Computed values

DFT-r2SCAN gives La₇Pt₂Te₂ (Imm2, No. 44) a density of states N(E) averaged over approximately EF ± 0.4 eV of 1.024 states/eV per atom.

DFT-r2SCAN gives a Pt_{Ni} center in Hf₄NiSi (I422, No. 97) (1 in 4) (remark: doubtful: the average over energy may be far from the value at the Fermi level itself, and can even change the other way) a density of states N(E) averaged over approximately EF ± 0.4 eV of 0.973 states/eV per atom.

PBEsol+DMFT gives a (110) thin film of Co₂Pt (about 7 Å thick ({100} on the underlying cubic axes), with Ni for the outermost Co) a max. long-lived d moment (PM state) of 1.245 Bohr magnetons, a maximum short-time (τ = 0) d-shell moment of 1.761 Bohr magnetons and a quasiparticle mass enhancement of 2.956.

HISS predicts that La₄Pd₂Ag₅ (P2/m, No. 10) has a calculated band gap of 0.00 eV.

DFT-r2SCAN gives a neutral v_{Co} center in TlCoCl₃ (P6₃/mmc, No. 194) (30-atom cell, from the pure elements) (remark: doubtful: the run may have ended in a false, metastable or unconverged electronic or spin state) an energy of formation of 2.39 eV.

OFR2 predicts that the MoNi₄ (100) surface (I4/m, No. 87) (11.3 Å film) has a WF of 4.73 eV.

DFT-HSE06 gives a nanosheet of MnS₂ an electron affinity of 5.30 eV.

HISS predicts that a neutral Mn vacancy (site 1 of 2) in Cs2Mn3Se4 (Ibam) (36-atom cell) (remark: not the ground state) has a calculated largest energy gap near the Fermi level of 2.591 eV, a net μ_spin per cell of 53 Bohr magnetons and a maximum local spin moment of 4.613 Bohr magnetons.

PET-OMat-S (machine-learned potential) gives Se substituting for C in Ti3AlC (R-3m) (1 in 7) a ΔE_sub of 2.69 eV.

r2SCAN+rVV10 gives a neutral Ge vacancy (site 1 of 2) in ScGe2TaO8 (I-4m2) (24-atom cell, from the pure elements) an energy of formation of 11.42 eV.

optPBE-vdW gives a neutral v_{Au} center (4-fold site) in La₂AgAu₃Sn₄ (P4̄m2, No. 115) (30-atom cell) a density of states N(E) averaged over approximately EF ± 0.4 eV of 0.441 states/eV per atom.

DFT-r2SCAN predicts that Y₂AgSn (P4/mmm, No. 123) has a density of states N(E) averaged over approximately EF ± 0.4 eV of 0.721 states/eV per atom.